Computed values

Ba6Bi3N2 [I4/mmm], -2% uniaxial strain along [110] by r2SCAN meta-GGA => density of states within about 0.4 eV of the Fermi level 1.172 states/eV per atom, energy relative to the unstrained cell 1.897 meV/atom, uniaxial stress, positive in tension -0.881 GPa
Hf2NbFe4Ge4 [#71], no spin by r2SCAN meta-GGA => density of states within about 0.4 eV of the Fermi level 0.795 states/eV per atom, energy relative to the ferromagnetic start 300.9 meV per Fe atom
Ti6RuTeSe [#190] by r2SCAN meta-GGA => density of states within about 0.4 eV of the Fermi level 0.865 states/eV per atom, energy relative to the P-6 order 18.65 meV/atom
Fe13Ge3 [#221], +1.5% biaxial strain in the (001) plane by HISS => density of states within about 0.4 eV of the Fermi level 0.238 states/eV per atom, spin polarisation near the Fermi level -10.33 %, largest spin moment on one atom 3.195 μB
Ca2VRh3 [#166] by N12 => density of states within about 0.4 eV of the Fermi level 0.776 states/eV per atom
Y8P4TeSe3 [Imm2], at 0.5 GPa by r2SCAN meta-GGA => density of states within about 0.4 eV of the Fermi level 0.354 states/eV per atom
ZnCu3O4 [#223] by r2SCAN meta-GGA => density of states within about 0.4 eV of the Fermi level 0.389 states/eV per atom
Pd3Ni3GeSi5 [P4mm], -1.2% uniaxial strain along [110] by DFT-LDA => density of states within about 0.4 eV of the Fermi level 0.302 states/eV per atom
Ti3VC3 [#63] by DFT (PBEsol) => density of states within about 0.4 eV of the Fermi level 0.454 states/eV per atom, shear modulus (Hill average) 137.4 GPa, Young's modulus (Hill average) 341.4 GPa, Poisson's ratio (Hill average) 0.243, longitudinal speed of sound in a polycrystal 8.964 km/s, transverse speed of sound in a polycrystal 5.225 km/s
MgMn5Se6 [P-62m] by vdW-DF-cx => density of states within about 0.4 eV of the Fermi level 0.373 states/eV per atom, spin polarisation near the Fermi level -58.25 %, largest spin moment on one atom 4.684 μB
PtAlO4 [Pmmm] by OFR2 => density of states within about 0.4 eV of the Fermi level 0.513 states/eV per atom
Nb6Cr5Ni [#71], -3.6% uniaxial strain along [001] by DFT (PBEsol) => density of states within about 0.4 eV of the Fermi level 0.937 states/eV per atom, energy relative to the unstrained cell 9.186 meV/atom, uniaxial stress, positive in tension -5.926 GPa
Mg3HfTi2Pt6 [Cmmm] by DFT (PBEsol) => density of states within about 0.4 eV of the Fermi level 0.545 states/eV per atom, spin polarisation near the Fermi level 4.70 %, largest spin moment on one atom 0.443 μB
CrMoPt2Ni12 [Cmmm] by DFT (PBEsol) => density of states within about 0.4 eV of the Fermi level 1.419 states/eV per atom, spin polarisation near the Fermi level 14.65 %, largest spin moment on one atom 1.555 μB
Sc4Hf2TlIn [#123], +1.5% biaxial strain in the (001) plane, other dimensions held by DFT (PBEsol) => density of states within about 0.4 eV of the Fermi level 1.029 states/eV per atom, energy relative to the unstrained cell 5.343 meV/atom, mean in-plane stress, positive in tension 2.388 GPa
NbSTe [#8] by r2SCAN+rVV10 => density of states within about 0.4 eV of the Fermi level 0.626 states/eV per atom